Calculated properties

Crystal & Symmetry & Functional & Remark & Magnetization M [μB per atom] \\
\hline
La$_{12}$Ru$_{36}$Si$_{23}$B & P-6m2, hexagonal & r2SCAN & - & 0.00 \\
niobium oxide arsenate (NbAsO$_{5}$) & P-1, triclinic & r2SCAN & - & 0.00 \\
cadmium hydroxyfluoride (Cd(OH)F) & P-3m1, trigonal & r²SCAN+rVV10 & - & 0.00 \\
Sc$_{17}$RuMo$_{3}$O$_{36}$ & P1, triclinic & r2SCAN & - & 0.09 \\
La$_{2}$BeB$_{7}$ & Pmc2$_{1}$, orthorhombic & r2SCAN & - & 0.00 \\
ordered Ca$_{2}$Ge$_{0.5}$Si$_{0.5}$ & Pmc2$_{1}$, orthorhombic & r²SCAN+rVV10 & - & 0.00 \\
Ir2Sb3As3 & R-3 & r²SCAN+rVV10 & - & 0.00 \\
Ga2Ti4O9 & C2/c & r2SCAN & the magnetic order is undecided & 0.00 \\